Calculated properties

GGA-PBEsol predicts that TaNb4N5 (R-3m) (at 8 GPa) has a volume of 10.3 Å3/atom.
Experiment gives Cu2In (P63/mmc) a formation enthalpy of -24 kJ/mol (η). PW91 predicts that eta-Cu2In (P63/mmc) (remark: doubtful: it includes the strain energy of another functional's geometry) has a formation energy per atom of 0.12 eV/atom.
GGA-PBE predicts that As2Ga3P (I-4m2, No. 119) has a K_0 of 66 GPa.
DFT-LDA gives AlNi3Zn2 (P4/mmm, No. 123) ([110] axis strained uniaxially by +2.4%) a calculated E_gap of 0.00 eV.
GGA-PBE predicts that β-Si3N4 (P63/m) (started as P63/m) has a ΔE relative to P31c of -0.23 meV per atom.
LAK gives IrPt3Si4 (Pm, No. 6) ([001] axis strained uniaxially by -3%) a near-Fermi-level density of states (DOS, window half-width ≈ 0.2 eV) of 0.194 states/eV per atom.
HSE predicts that Bi2GeS2Te2 (Imm2, No. 44) (in the GeIn2S2Te2 lattice) has a calculated E_gap of 0.00 eV.
SCAN gives FeNiO2 (C2/m, No. 12) ([010] axis strained uniaxially by +1%) a largest local spin magnetic moment μ_spin of 3.495 Bohr magnetons.
GGA-PBEsol predicts that HfSiW (P3m1, No. 156) has a formation energy per atom of 0.01 eV/atom.
WC gives ordered PbS0.5Se0.5 (Pmm2, No. 25) (remark: doubtful) a formation energy per atom of -0.61 eV/atom.
MACE-MPA-0 (machine-learned potential) gives tetragonal FLaO (P4/nmm, No. 129) (-3.6% axial strain along [110] at fixed cross-section) a strain energy of 13.41 meV per atom and a σ_uniaxial (tensile > 0) of -7.449 GPa.
GFN1-xTB (tight binding) gives NbW3S7Se (Pm) (-2% uniaxial strain along [100]) a near-Fermi-level density of states (DOS, window half-width ≈ 0.4 eV) of 0.326 states/eV per atom, a strain energy of 3.580 meV per atom and a σ_uniaxial (tensile > 0) of -3.485 GPa.